Task: estimate the DFT (r2SCAN) result for tetragonal La₂Si₃Zn₅ (space group P4mm, tetragonal).
Answer: mean Bader atomic volume of lanthanum 22.0 Å3, mean Bader atomic volume of zinc 16.0 Å3 and mean Bader atomic volume of silicon 20.7 Å3

Q: What does DFT (r2SCAN) give for DyFeC2 (space group Amm2)?
A: The mean Bader atomic volume of dysprosium is 14.8 Å3, the mean Bader atomic volume of iron is 12.3 Å3 and the mean Bader atomic volume of carbon is 11.1 Å3.

Task: estimate the DFT (r2SCAN) result for monoclinic ordered Mg₀.₅Zn₀.₅Zr (space group Cm, monoclinic).
Answer: mean Bader atomic volume of magnesium 7.0 Å3, mean Bader atomic volume of zirconium 24.7 Å3 and mean Bader atomic volume of zinc 24.4 Å3

Q: What does DFT (r2SCAN) give for tetragonal Pd₄RuY₅ (space group P4/mmm, tetragonal)?
A: The mean Bader atomic volume of yttrium is 15.3 Å3, the mean Bader atomic volume of ruthenium is 26.5 Å3 and the mean Bader atomic volume of palladium is 26.8 Å3.

Q: What does r²SCAN+rVV10 give for trigonal BiS (space group P3̄m1, trigonal)?
A: The mean Bader atomic volume of bismuth is 26.7 Å3 and the mean Bader atomic volume of sulfur is 28.5 Å3.

Q: What does DFT (r2SCAN) give for rhombohedral Ag₂Al₇Gd₃ (space group R3̄m, rhombohedral)?
A: The mean Bader atomic volume of gadolinium is 19.4 Å3, the mean Bader atomic volume of silver is 24.5 Å3 and the mean Bader atomic volume of aluminum is 18.3 Å3.

Task: estimate the DFT (r2SCAN) result for orthorhombic BaLiLuO₃ (space group Cmcm, orthorhombic).
Answer: mean Bader atomic volume of lithium 2.7 Å3, mean Bader atomic volume of barium 23.2 Å3, mean Bader atomic volume of lutetium 12.0 Å3 and mean Bader atomic volume of oxygen 15.5 Å3

Q: What does DFT (r2SCAN) give for monoclinic Ba₂S₆TaZr (space group P2₁/c, monoclinic)?
A: The mean Bader atomic volume of barium is 26.2 Å3, the mean Bader atomic volume of zirconium is 12.6 Å3, the mean Bader atomic volume of tantalum is 12.2 Å3 and the mean Bader atomic volume of sulfur is 27.1 Å3.

Task: estimate the DFT (r2SCAN) result for orthorhombic Au₂InNi₂ (space group Imma, orthorhombic).
Answer: mean Bader atomic volume of nickel 11.6 Å3, mean Bader atomic volume of gold 19.7 Å3 and mean Bader atomic volume of indium 15.8 Å3

Q: What does r²SCAN+rVV10 give for monoclinic Ba₆BiI₃Te₂ (space group C2/m, monoclinic)?
A: The mean Bader atomic volume of barium is 31.2 Å3, the mean Bader atomic volume of bismuth is 60.3 Å3, the mean Bader atomic volume of tellurium is 55.1 Å3 and the mean Bader atomic volume of iodine is 54.1 Å3.

Task: estimate the DFT (r2SCAN) result for Sc4Nb2Ga3N3 (space group C2/c).
Answer: mean Bader atomic volume of scandium 10.4 Å3, mean Bader atomic volume of niobium 14.9 Å3, mean Bader atomic volume of gallium 24.0 Å3 and mean Bader atomic volume of nitrogen 12.5 Å3

Q: What does DFT (r2SCAN) give for tetragonal As₂CaV₂ (space group I4/mmm, tetragonal)?
A: The mean Bader atomic volume of calcium is 14.2 Å3, the mean Bader atomic volume of vanadium is 12.6 Å3 and the mean Bader atomic volume of arsenic is 28.0 Å3.

Q: What does DFT (r2SCAN) give for ZrNb2Ru3 (space group P4/mmm)?
A: The mean Bader atomic volume of zirconium is 13.0 Å3, the mean Bader atomic volume of niobium is 13.4 Å3 and the mean Bader atomic volume of ruthenium is 19.4 Å3.

Q: What does DFT (r2SCAN) give for tetragonal Ca₂CuY (space group P4mm, tetragonal)?
A: The mean Bader atomic volume of calcium is 23.0 Å3, the mean Bader atomic volume of yttrium is 39.7 Å3 and the mean Bader atomic volume of copper is 36.2 Å3.

Q: What does DFT (r2SCAN) give for hexagonal N₂SSc₄Zn (space group P6̄m2, hexagonal)?
A: The mean Bader atomic volume of zinc is 27.7 Å3, the mean Bader atomic volume of scandium is 10.3 Å3, the mean Bader atomic volume of nitrogen is 15.1 Å3 and the mean Bader atomic volume of sulfur is 21.8 Å3.

Task: estimate the r²SCAN+rVV10 result for Ba2BN2Br (space group R-3m).
Answer: mean Bader atomic volume of barium 27.9 Å3, mean Bader atomic volume of boron 4.5 Å3, mean Bader atomic volume of nitrogen 24.8 Å3 and mean Bader atomic volume of bromine 40.6 Å3

Q: What does DFT (r2SCAN) give for tetragonal MgNb₅O₈ (space group P4/m, tetragonal)?
A: The mean Bader atomic volume of magnesium is 7.5 Å3, the mean Bader atomic volume of niobium is 11.7 Å3 and the mean Bader atomic volume of oxygen is 13.4 Å3.

Q: What does r²SCAN+rVV10 give for NiMn2Te6 (space group P-31m)?
A: The mean Bader atomic volume of nickel is 12.4 Å3, the mean Bader atomic volume of manganese is 12.4 Å3 and the mean Bader atomic volume of tellurium is 31.8 Å3.

Task: estimate the r²SCAN+rVV10 result for triclinic C₈H₁₁ClN₄S (space group P1̄, triclinic).
Answer: mean Bader atomic volume of carbon 8.4 Å3, mean Bader atomic volume of hydrogen 6.2 Å3, mean Bader atomic volume of nitrogen 14.2 Å3, mean Bader atomic volume of sulfur 25.5 Å3 and mean Bader atomic volume of chlorine 29.4 Å3

Task: estimate the DFT (r2SCAN) result for orthorhombic Ni₂Pt₃Ru (space group Cmmm, orthorhombic).
Answer: mean Bader atomic volume of nickel 10.1 Å3, mean Bader atomic volume of ruthenium 13.0 Å3 and mean Bader atomic volume of platinum 16.1 Å3

Q: What does r²SCAN+U give for monoclinic BiFeO₆Pb₂ (space group C2/m, monoclinic)?
A: The mean Bader atomic volume of lead is 19.7 Å3, the mean Bader atomic volume of bismuth is 12.3 Å3, the mean Bader atomic volume of iron is 7.5 Å3 and the mean Bader atomic volume of oxygen is 12.7 Å3.

Q: What does r²SCAN+U give for Ba3CrZr2O9 (space group C2/m)?
A: The mean Bader atomic volume of barium is 21.4 Å3, the mean Bader atomic volume of chromium is 7.0 Å3, the mean Bader atomic volume of zirconium is 9.9 Å3 and the mean Bader atomic volume of oxygen is 12.9 Å3.

Q: What does DFT (r2SCAN) give for tetragonal LaPd₂Zn₉ (space group I4₁/amd, tetragonal)?
A: The mean Bader atomic volume of lanthanum is 22.6 Å3, the mean Bader atomic volume of palladium is 18.9 Å3 and the mean Bader atomic volume of zinc is 14.7 Å3.

Task: estimate the r²SCAN+rVV10 result for KCuThSe2S (space group Cmcm).
Answer: mean Bader atomic volume of potassium 20.9 Å3, mean Bader atomic volume of copper 14.6 Å3, mean Bader atomic volume of thorium 21.0 Å3, mean Bader atomic volume of selenium 35.2 Å3 and mean Bader atomic volume of sulfur 28.2 Å3

Q: What does r²SCAN+U give for monoclinic Br₅GaU (space group C2/c, monoclinic)?
A: The mean Bader atomic volume of gallium is 27.0 Å3, the mean Bader atomic volume of uranium is 20.4 Å3 and the mean Bader atomic volume of bromine is 41.4 Å3.

Task: estimate the DFT (r2SCAN) result for orthorhombic BaCu₄Te₃ (space group Cmcm, orthorhombic).
Answer: mean Bader atomic volume of barium 28.0 Å3, mean Bader atomic volume of copper 14.0 Å3 and mean Bader atomic volume of tellurium 35.1 Å3

Q: What does DFT (r2SCAN) give for orthorhombic BiCa₆Si₂ (space group Immm, orthorhombic)?
A: The mean Bader atomic volume of calcium is 18.0 Å3, the mean Bader atomic volume of silicon is 39.5 Å3 and the mean Bader atomic volume of bismuth is 62.4 Å3.

Q: What does DFT (r2SCAN) give for triclinic Ca₄Cs₇N₄₅ (space group P1̄, triclinic)?
A: The mean Bader atomic volume of cesium is 37.1 Å3, the mean Bader atomic volume of calcium is 12.4 Å3 and the mean Bader atomic volume of nitrogen is 15.3 Å3.

Q: What does DFT (r2SCAN) give for orthorhombic Nd₃O₇Ru (space group Amm2, orthorhombic)?
A: The mean Bader atomic volume of neodymium is 16.4 Å3, the mean Bader atomic volume of ruthenium is 9.9 Å3 and the mean Bader atomic volume of oxygen is 13.6 Å3.

Q: What does DFT (r2SCAN) give for tetragonal Au₂InLaSn (space group P4/nmm, tetragonal)?
A: The mean Bader atomic volume of lanthanum is 24.3 Å3, the mean Bader atomic volume of gold is 26.5 Å3, the mean Bader atomic volume of indium is 21.5 Å3 and the mean Bader atomic volume of tin is 21.9 Å3.

Q: What does DFT (r2SCAN) give for cubic CoInPtTi (space group F4̄3m, cubic)?
A: The mean Bader atomic volume of titanium is 10.0 Å3, the mean Bader atomic volume of cobalt is 14.1 Å3, the mean Bader atomic volume of platinum is 22.6 Å3 and the mean Bader atomic volume of indium is 15.6 Å3.

Q: What does DFT (r2SCAN) give for LiScS2 (space group R-3m)?
A: The mean Bader atomic volume of lithium is 3.7 Å3, the mean Bader atomic volume of scandium is 9.9 Å3 and the mean Bader atomic volume of sulfur is 29.0 Å3.